DFT results

A Si atom (in ClH2Si; bonded to 2 H and Cl, and to O of the surface) of reacted SiH2Cl2 (split into ClH2Si (on La and O) and Cl (on La)) on adsorbate-free hexagonal La2O3(0001) (coverage 0.83 per nm²) was studied in r2SCAN ΔSCF on r2SCAN+rVV10 geometries (remark: not checked against measurements; other products may be lower), where its Si 2p3/2 core-level shift excluding final-state screening (vs. Si coordinated to 2 H and 2 Cl in SiH2Cl2 gas) equals -1.21 eV.
A Si atom (in C6H18ClInSbSi2; bonded to 3 C and Sb; one of 2 alike) of the adsorbed product of the step O-InCl2* + Sb(SiMe3)3 → O-InCl(Sb(SiMe3)2)* + SiMe3Cl (earlier: InCl3 monomer binds at O-H and loses Cl as HCl) on (101) surface of α-cristobalite SiO2 with a single-silanol density of 4.9 nm⁻² (coverage 0.61 per nm²) was studied in r2SCAN ΔSCF on r2SCAN+rVV10 geometries (remark: its lab check passed, but had no case like this; the product may have lower forms), where its initial-state contribution to the Si 2p3/2 core-level shift relative to the substrate peak equals -1.86 eV.
A Si atom (bonded to O and 3 C) of intact adsorbed SiMe3(OH) on bare NiSi(010), in the setting Pnma, whose b is the shortest axis (coverage 0.89 per nm²) was studied in r2SCAN ΔSCF on r2SCAN+rVV10 geometries (remark: its lab check passed, but had no case like this; the thin slab distorts; the surface is metastable, as it has a lower form), where its initial-state contribution to the Si 2p3/2 core-level shift relative to the substrate peak equals 0.45 eV.